Within ωB97M-V//ωB97X-D3(BJ), the gas-phase dissociation MgCp(NHMe) → Mg(NHMe) + Cp (remark: not checked against measurements) is found to have a bond dissociation energy at 0 K of 3.63 eV.

the amorphous phase of TiN (without spin) was studied in r2SCAN meta-GGA (remark: not checked against measurements; a learned potential made the glass), where its specific mass equals 4.77 g/cm³ and its density of states at the Fermi level equals 0.40 states/(eV atom).

Within r²SCAN+rVV10, a single O adatom on one-layer WSe$_2$ (remark: not checked against measurements) is found to have a ΔE$_{ads}$ from the free atom (negative = exothermic) of -3.160 eV.

The reaction H* + H* → H2(g) (recombinative desorption) at the two atoms of one dimer (Si-H and Ge-H) on otherwise clean Si$_{0.5}$Ge$_{0.5}$(001)-(2×1) strained to the Si lattice constant (−2.0%) (2.36 nm² cell) was studied in HSE06-D3(BJ)//r²SCAN+rVV10 (remark: r2SCAN+rVV10 missed its lab check on barriers; a higher saddle may lie on the way; one random arrangement of the alloy; other bonds change too; the reference surface relaxed to a lower form; the surface rearranged as it relaxed), where its reaction barrier equals 2.06 eV and its activation energy of the reverse reaction starting from the adsorbed products equals 0.55 eV.

Within r²SCAN+rVV10, an N atom (bonded to H, C and Si; one of 2 alike) of gaseous bis(tert-butylamino)silane (SiH2(NHtBu)2) (isolated molecule) is found to have a d(N–H) of 1.01 Å, a d(N–C) of 1.47 Å and a d(N–Si) of 1.71 Å.

Within r²SCAN ΔSCF on r²SCAN+rVV10 geometries, an S atom (bonded to H and C, and to 2 Mo of the surface) of intact adsorbed EtSH on Mo(110) surface with a 1/2 ML (2×1) oxygen overlayer in threefold sites (coverage 0.89 per nm²) (remark: not checked against measurements; at best metastable, as a reacted form is lower) is found to have a core-level S 2p3/2 binding-energy shift (relative to S bonded to H and C in gaseous EtSH, after adding the adsorbate-free surface's work function) of -0.20 eV, an initial-state part of the S 2p3/2 shift (relative to S bonded to H and C in gaseous EtSH, after adding the adsorbate-free surface's work function) of 3.03 eV and a final-state (screening) part of the S 2p3/2 shift (relative to S bonded to H and C in gaseous EtSH, after adding the adsorbate-free surface's work function) of -3.23 eV.

gaseous TiF2 was studied in PBE0-D3(BJ), where its Ti-F bond length (central atom to ligand) equals 1.790 Å, its intrinsic atomic orbital charge on the central Ti equals 1.12 e and its Bader charge of the central Ti atom equals 1.47 e.

Within ωB97M-V//ωB97X-D3(BJ), gas-phase IrBr$_4$ fragmenting into IrBr$_3$ and atomic bromine (remark: not checked against measurements; a ground state's spin is unsure) is found to have a bond dissociation energy at 0 K of 1.67 eV.